- amorphous 4:1:1 indium-gallium-zinc oxide, In atom (bonded to 5 O; 3.14 Å from the defect) at an O vacancy (charge +2; the missing O was bonded to 3 In; nearest metals In at 2.3 Å, In at 2.5 Å, In at 2.8 Å, In at 3.0 Å and In at 3.1 Å): r²SCAN (remark: such values missed their lab check, which had only other elements; a learned potential made the glass) ¹¹⁵In NQCC (C_Q) 295 MHz, quadrupolar asymmetry parameter ηQ 0.81
- a free-standing (101) film of 6 cation layers cut from tetragonal (P42/nmc) ZrO2, indexed on a 3.6 × 3.6 × 5.2 Å cell, with 2 H2O taken up on each face, doped with 2 La for Zr and 1 O vacancy per 45 Å² cell, dopants in the middle layers: LDA on r2SCAN+rVV10 geometries (remark: not checked against measurements; sensitive to the arrangement of H) unsigned change in vacuum-level step relative to the undoped film 0.20 eV
- β-Si₃N₄(101̄0) (4.5 NH₂/nm², 4.5 NH/nm²), C atom (bonded to 3 H and Al; C-Al 1.98 Å) of intact adsorbed AlMe2Cl, surface coverage 0.76 nm⁻²: r2SCAN ΔSCF on r2SCAN+rVV10 geometries (remark: not checked against measurements) C 1s BE shift from the vapor-phase Me2AlCl value for C with bonds to 3 H and Al -2.14 eV, initial-state contribution to the C 1s core-level shift relative to C bonded to 3 H and Al in gaseous AlMe2Cl -1.01 eV, screening contribution to the C 1s CLS relative to gas-phase DMACl (C bonded to 3 H and Al) -1.13 eV
- Hf₀.₅Zr₀.₅O₂/SiO₂ (IL)/Si(001), Zr atom (bonded to 6 O at 1.98 to 2.30 Å; 2.4 Å from the defect's centre; 3.2 Å into the amorphous Hf0.5Zr0.5O2 from the SiO2/Hf0.5Zr0.5O2 interface nearest the channel's lower face) at an O vacancy (charge +2; 0.9 Å into the amorphous Hf0.5Zr0.5O2 from the SiO2/Hf0.5Zr0.5O2 interface nearest the channel's lower face) in a stack: r2SCAN ΔSCF on HSE06 geometries (remark: atoms' shifts narrowly missed their lab check; one small model of the interface; includes a wider rearrangement of the stack; atoms move off their sites; a final state kept from drawing electrons into an empty level) ΔEB(Zr 3d) referenced to the average line position inside the a-Hf₀.₅Zr₀.₅O₂ layer without the defect 0.23 eV
- cubic ordered Ga₀.₇₅Al₀.₂₅P in P4̄3m, Sb-for-P substitution, ordered phase of the alloy, optimal growth conditions for incorporation, chemical potentials of 0 eV (Sb) and -0.58 eV (P) relative to their elemental references: r2SCAN with HSE06 band edges (remark: the defect may not keep this charge in a larger cell; not checked against measurements) E_f(q = +1, EF = E_VBM) 1.11 eV
- N absorbed interstitially just beneath the IrAl(110) surface with Al/Ir termination, N adlayer at 5.9 at./nm² (3 at./cell), most weakly held atom buried at its energetically preferred site 2.15–4.3 Å down, rest of the layer still on the surface: rev-vdW-DF2 (remark: the layer reconstructs the surface, and other reconstructions may be lower; a whole plane shifted sideways, so it may depend on the slab's size) greatest distance moved by a host atom under the combined influence of the cell's N atoms 0.81 Å, substrate deformation energy per supercell caused by all its N atoms 3.01 eV
- electron-impact dissociative ionization of gaseous TaCl₄(Me-amd) to TaCl₄⁺ and neutral Me-amd, with 2 electrons leaving, Me-amd: N,N'-dimethylacetamidinato: PBE0-D3(BJ)//ωB97X-D3(BJ) (remark: not checked against measurements) reaction threshold energy from thermochemistry at 0 K 11.13 eV
- supported Cu_2 cluster on bare IrO₂(110), best structure from the search, no reaction with the substrate: RPBE (remark: the same calculation in r2SCAN+rVV10 missed its lab check; may include a change of the surface itself; the thin slab distorts) energy gain per atom on clustering of isolated adatoms (positive if clustering is favourable) 0.34 eV, single-atom removal energy, referenced to an isolated adatom on the surface 0.68 eV
- adsorbate-free Pt(111) surface, ordered monolayer of the phosphonic acid C12H24F3O3P (R-PO(OH)2 → RPO3H* + ½ H2, R = 12,12,12-trifluorododecyl): BEEF-vdW on rev-vdW-DF2 geometries (remark: not checked against measurements; a small difference, which magnifies errors) grafting energy per additional molecule between grafting densities of 3.75 and 4.28 nm⁻² (negative = favourable) -1.0 eV
- the reaction CH3CH(CH3)NCH* → CH3C(CH3)NCH* + H* on Ni/Si-terminated NiSi(010) (axes b < a < c): harmonic transition-state theory on r2SCAN+rVV10//rev-vdW-DF2 (remark: the same calculation in rev-vdW-DF2 missed its lab check on barriers) base-10 logarithm of the forward reaction rate constant in s⁻¹ at 200 °C 9.1, base-10 logarithm of the forward reaction rate constant in s⁻¹ at 300 °C 9.6, base-10 logarithm of the forward reaction rate constant in s⁻¹ at 400 °C 10.0, lg(k_rev/s⁻¹) at 300 °C, site-normalised, unit coverages 8.6
- 4H-silicon carbide in P6₃mc, vanadium-for-Si substitution next to a missing C atom, C_h plus Si_h, net spin 1 μB at charge +2, 2 μB at charge +1, metastable at charge +2: HSE06 (remark: such values missed their lab check) PL FWHM (0 K, electron capture, initial charge +2) 0.36 eV
- InGaZnO₄ quenched into the amorphous state at 3 K ps⁻¹, O atom (bonded to 2 Ga and 1 Zn; 3.95 Å from the defect) at an O vacancy (charge 0; the missing O was bonded to 2 In and 2 Zn; nearest metals In at 1.9 Å, In at 1.9 Å, Zn at 2.2 Å, Zn at 2.3 Å and Ga at 3.4 Å): r²SCAN (remark: such values missed their lab check; a learned potential made the glass) ¹⁷O NMR quadrupolar coupling parameter C_Q 4.93 MHz, quadrupolar asymmetry parameter ηQ 0.42
- *CH₃OH → *CH₃O + *H on C₂H₅*-precovered Ru(101̄5), 5.9 C₂H₅* nm⁻², lateral cell area: 1.35 nm²: harmonic transition-state theory on r2SCAN+rVV10//rev-vdW-DF2 (remark: the same calculation in rev-vdW-DF2 missed its lab check on clean surfaces' barriers; the layer rearranges into a higher form than its reference, and a lower one may exist; the layer rearranges into a lower form than its reference; the layer has a lower arrangement that the search missed; the search may have missed a lower arrangement of the layer) lg(k_rev/s⁻¹) at 300 °C, site-normalised, unit coverages 4.2
- hexagonal TaN (tantalum mononitride) in P6̄m2, decohesion at a (101̄0) layer of chromium atoms substituting for tantalum, WC prototype, Cr coverage 2.95 nm⁻², i.e. 1 Cr per 4 primitive in-plane cells, charge-neutral supercell, cut through an interplanar gap of 1.70 Å, one face N-terminated and the other Ta-terminated: r²SCAN (remark: not checked against measurements; r2SCAN probably overstates the clean faces' magnetism; the clean faces are a reconstruction, which may need heat to form) E_seg per Cr atom (bulk → relaxed cleavage surface, negative values weaken cohesion) -0.42 eV, relaxed (W_sep − W_sep,pure)/W_sep,pure -4.8 %, ideal work of separation to form two relaxed surfaces 3.97 J/m2
- MoCl₅(ads) → MoCl₄(ads) + Cl(ads) on Mo(110) at a Si precoverage of 10.7 nm⁻², lateral cell area: 1.12 nm²: optB88-vdW//rev-vdW-DF2 (remark: the same calculation in rev-vdW-DF2 missed its lab check on clean surfaces' barriers; an adsorbed state may be short-lived; it may split as it lands; no saddle, as the path falls straight to the products) energy of the highest point on the proposed path relative to the adsorbed reactant 0.26 eV
- hexagonal AlCTi₂ in P6₃/mmc, vacancy-mediated migration of Li, Al-site substitutional–vacancy pair, vacancy also on the Al site: r²SCAN (remark: not checked against measurements; a structure wasn't relaxed in its final electronic state) solute–vacancy binding energy (positive = attractive) -0.01 eV